DFT results

Task: estimate the rev-vdW-DF2 result for one Co adatom on monolayer WSe₂ stretched biaxially by 3% (remark: the same calculation in r2SCAN+rVV10 missed its lab check on barriers; a lower route may have been missed; the adatom is metastable, as it's lower once it enters or rearranges the surface).
Answer: lowest-barrier direction's hop activation energy 0.869 eV

Q: What does PBE0-D3(BJ)//ωB97X-D3(BJ) give for the reaction Fe(CO)₃(PF₃)(g) + e⁻ → Fe(CO)₃(g) + PF₃⁻(g) (remark: not checked against measurements; a ground state's spin is unsure)?
A: The minimum energy thermochemically required for the reaction at 0 K is 1.58 eV.

Task: estimate the r2SCAN+rVV10 result for a gain peak (mostly the C-C stretch of CH bonded to two C) in the infrared difference spectrum (after less before, reacting groups only, field normal to the surface, 20 cm-1 line width) of the step N-H* + SiPh(OMe)3 → N-SiPh(OMe)2* + MeOH on β-Si₃N₄(0001) with 6.0 NH₂/nm² and 6.0 NH/nm² (1.5 nm² cell) (remark: not checked against measurements; the product may have lower forms).
Answer: increase in infrared intensity per cell (equivalent single line of the same height) 4.6 km/mol

Q: What does PBEsol on HSE06 geometries give for Co on Ti's site in rutile TiO2 (P42/mnm) (charge 0, spin 1/2, about C1 symmetry, nucleus: O with 1 Co at 1.91 Å and 2 Ti at 1.93 to 2.00 Å, 1.91 Å from the atom with the most spin) (remark: a lower, rearranged state exists)?
A: The isotropic ¹⁷O HFCC is 0.11 MHz, the ¹⁷O dipolar hyperfine coupling T (A∥ = a_iso + 2T) is -7.05 MHz, the quadrupolar coupling constant χ of oxygen-17 is -4.69 MHz and the Voronoi spin population of the atom is 0.034 electrons.

Q: What does DD-r2SCAN give for N on O's site next to N on O's site in monoclinic HfO2 (P21/c) (in its lowest form at each charge) (remark: not checked against measurements)?
A: The min eig(Pij), elastic dipole tensor, q = +4, EF − E_VBM = 0 (positive for expansion) is 1.8 eV, the intermediate principal component of the defect elastic dipole in charge state +4, Fermi energy at the valence-band maximum, positive for a defect that expands the host is 12.6 eV and the highest principal component of the elastic dipole tensor, P_max (charge state +4, Fermi level at the valence band maximum, positive for expansion of the host) is 20.0 eV.

Q: What does r2SCAN + T-matrix and Boltzmann transport give for Ir on In's site in ZnInGaO4 (R3m) (ordered model, neutral, 1e20 defects/cm³, 300 K, relaxation-time approximation) (remark: this method missed its lab check; the real, disordered material conducts heat much less well)?
A: The cut-off frequency below which phonon modes account for 50% of the lattice heat conduction is 1.7 THz and the phonon mean free path at 50% cumulative thermal conductivity is 160 nm.

Q: What does B3LYP-D4/C-PCM give for the first intermediate in the aqueous cleavage of the Si-H bond of Si(OSiH3)(SiH3)2-H (a cluster model of silicon's native oxide) by OH⁻ with N(CH3)4⁺ (3 further explicit waters, etchant at 1 mol/L, its parts already together, associative path; at this point: adduct)?
A: The length of the Si–H bond to the leaving group is 1.481 Å.

Task: estimate the ωB97X-D3(BJ) result for the transition state of the gas-phase ligand exchange Sn(CH3)3Cl + Al(CH3)3 → Sn(CH3)4 + Al(CH3)2Cl (singlet path).
Answer: magnitude of the imaginary wavenumber 141 cm^-1 and Σq_Hirshfeld (atoms of reactant 1) 0.14 e